Simulation summary

| formula | symmetry | case | theory | remark | result |
|---|---|---|---|---|---|
| Ru (ruthenium) | P6_3/mmc | random substitution of ruthenium by gallium, mean over directions with stationary atoms, 3.1 defects for every 100 sites of the host lattice | r2SCAN + Kubo-Greenwood on PBEsol geometries | - | residual resistivity 20.4 μΩ cm; residual resistivity per defect concentration 6.5 μΩ cm per % of sites |
| Si(110), with one H on each top Si atom | - | ordered monolayer of the alkyne C8H6 (Si-H* + R-C≡CH → Si-CH=CHR*, R = phenyl) | optB88-vdW on rev-vdW-DF2 geometries | this kind of calculation missed its lab check | packing density with the lowest energy per molecule (out of 3.19 and 4.79) 4.79 molecules/nm² |
| fivefold-coordinated site on ScF3(100) | - | ligand transfer F* + AlCl(CH3)2 → CH3* + AlFCl(CH3), which hands CH3 to a top Sc atom (originally bonded to 5 F; already with 1 CH3 in place of as many F), cell area 1.62 nm² | r2SCAN+rVV10 | other bonds change too | Bader charge of the reacting Sc atom at the transition state 2.10 e; Bader charge of the reacting F atom at the transition state -0.88 e; Bader charge of the reacting Al atom at the transition state 2.47 e; Bader charge of the reacting C atom at the transition state -0.56 e |
| clean InAs(110) surface | - | reaction H2S(g) → SH* + H* (dissociative adsorption; SH goes to the In atom and H to the As atom) at two bonded surface atoms (bare In and bare As), surface supercell of 1.57 nm² | RPBE//r2SCAN+rVV10 | r2SCAN+rVV10 missed its lab check on barriers | activation barrier (from the adsorbed state) 0.95 eV; transition-state energy (relative to the separated reactants) 0.70 eV; reverse barrier 0.99 eV |
| antipolar orthorhombic (Pbca) Hf0.5Zr0.5O2 with Se on 1.56% of the anion sites | - | zero external stress, random alloy modelled by one Hf16Zr16O63Se SQS | LDA | not checked against measurements | energy relative to the polar Pca21 phase -17.1 meV per formula unit |
| α-cristobalite SiO2(101) with 4.9 single silanols per nm² | - | N atom (in a molecule with no bond to the surface; bonded to C and Mo; one of 2 alike) of intact adsorbed Mo(NtBu)2(NMe2)2, coverage 0.61 per nm² | r2SCAN on r2SCAN+rVV10 geometries | - | Bader charge of N (ground state) -1.16 e; Bader charge of N (with the core hole, counting its charge) -1.08 e; adsorbate's gain of Bader electrons with the core hole (which overstates the charge transfer) 0.07 |
| perovskite SrTiO3 with 1 Na for Sr and 1 Nb for Ti in 8 formula units | - | one quasi-random cell, stress-free, space group Cm | LDA | not checked against measurements | calculated band gap 1.9 eV |
| bare (0001) surface of β-Si3N4 | - | etch step Br2(g) → Br (on 1 N and 1 Si) + Br (on 1 Si) (Br2 breaking its Br-Br bond), in-plane cell area of 1.50 nm² | r2SCAN+rVV10 | the surface is metastable, as it has a lower form | calculated gap of the thin slab with its surface states (before the step) 2.87 eV; calculated gap of the thin slab with its surface states (at the transition state) 0.38 eV; calculated gap of the thin slab with its surface states (with the products adsorbed) 0.77 eV |
| zircon-type ZrSiO4 | - | fluorine incorporated on the oxygen sublattice adjacent to nitrogen incorporated on the oxygen sublattice, charge 0, atom: Si with 2 O at 1.61 Å, 1 N at 1.62 Å and 1 F at 1.71 Å, 1.6 Å from the defect | r2SCAN ΔSCF | such values missed their lab check; the frozen core may make Si's shifts 10 to 20% too large | core-level Si 2p binding-energy shift (relative to the perfect crystal) -0.06 eV; initial-state part of the Si 2p shift (relative to the perfect crystal) 0.08 eV; final-state (screening) part of the Si 2p shift (relative to the perfect crystal) -0.14 eV |
| reaction Sc(Me-amd)Cp2* → Sc(Me-amd)(Cp)* + (Cp)* on Sc/Si-terminated ScSi(010) (axes c < a < b) | - | Me-amd: N,N'-dimethylacetamidinate | RPBE//rev-vdW-DF2 | this method puts whole depositions too far uphill; an adsorbate's ring lies on the surface, and has nearly left its metal | reaction energy (each species adsorbed separately) -1.14 eV |
| cyclo[CCHCHCHCHCH](ads) → cyclo[CCCHCHCHCH](ads) + H(ads) on Si/Ti-terminated TiSi2(131) (C54 structure, axes a < b < c) | - | - | harmonic transition-state theory on RPBE//rev-vdW-DF2 | - | log10 of the forward rate constant in s⁻¹ (200 °C) 3.9; log10 of the forward rate constant in s⁻¹ (300 °C) 5.5; log10 of the forward rate constant in s⁻¹ (400 °C) 6.7; log10 of the backward rate constant in s⁻¹ (300 °C, per site at unit coverages) 7.4 |
| amorphous Ga-Zn mixed oxide with a molar Ga-to-Zn ratio of 1:5 | - | O atom (bonded to 1 Ga and 3 Zn; 3.03 Å from the defect) at interstitial H (charge +1; as a hydroxyl; nearest metals Zn at 2.4 Å, Zn at 2.4 Å, Zn at 2.5 Å, Zn at 2.5 Å and Zn at 2.7 Å) | LAK on r2SCAN geometries | such values missed their lab check; a learned potential made the glass; the sign means little, as η is near 1 | quadrupole coupling C_Q of ¹⁷O -1.01 MHz |
| amorphous Ga-Zn mixed oxide with a molar Ga-to-Zn ratio of 5:1 | - | Ga atom (bonded to 4 O; 2.57 Å from the defect) at interstitial H (charge -1; as a hydroxyl; nearest metals Ga at 2.4 Å, Ga at 2.5 Å, Ga at 2.6 Å, Ga at 2.6 Å and Ga at 2.9 Å) | HSE06 on r2SCAN geometries | such values missed their lab check; a learned potential made the glass; metals trap two of the electrons; includes a lasting rearrangement of the glass | quadrupole coupling C_Q of ⁷¹Ga 13.5 MHz |
| amorphous HfO2 on amorphous InGa3Zn2O8 | - | O vacancy with added N (charge +3; spin moment 2 μB; 0.1 Å into the amorphous HfO2 from the interface; nearest its centre are N at 0.0 Å, O at 1.2 Å and In at 2.3 Å) in a stack | PBEsol on HSE06 geometries | atoms' shifts narrowly missed their lab check; one small model of the interface; includes a wider rearrangement of the stack; atoms move off their sites | initial-state O 1s binding-energy shift caused by the defect (one atom 2.9 Å from the defect's centre, the higher in value of 2 sorts there) 0.36 eV; initial-state O 1s binding-energy shift caused by the defect (one atom 3.0 Å from the defect's centre) 0.36 eV; initial-state Hf 4f binding-energy shift caused by the defect (one atom 3.1 Å from the defect's centre) 0.56 eV; initial-state O 1s binding-energy shift caused by the defect (one atom 3.1 Å from the defect's centre) -0.17 eV; initial-state O 1s binding-energy shift caused by the defect (one atom 3.2 Å from the defect's centre, the lower in value of 2 sorts there) 0.47 eV; initial-state O 1s binding-energy shift caused by the defect (one atom 3.2 Å from the defect's centre, the higher in value of 2 sorts there) 0.53 eV |
| tungsten substituting for zinc together with added hydrogen near the amorphous HfO2/amorphous InGaZn4O7 interface | - | within non-crystalline HfO2, 0.3 Å from interface no. 1 | TASK | one site in one model; shallow levels aren't counted; the passivant doesn't stay bonded at the defect; includes a wider rearrangement of the stack | stable charge with the Fermi level at the VBM of amorphous InGaZn4O7 5 e; stable charge with the Fermi level at the CBM of amorphous InGaZn4O7 4 e |
| freestanding GaN thin film with (0001) orientation and 3 cation layers derived from the wurtzite structure (P63mc) | - | 2×2 supercell, 3 OH⁻ adsorbed on the positive surface and as many H⁺ on the negative surface per 35 Å² cell | HSE06 on r2SCAN+rVV10 geometries | this method missed its lab check; sensitive to the arrangement of H; the k-mesh can miss a band edge | ionisation energy (from the bulk band edge, polarization's positive face) 5.42 eV |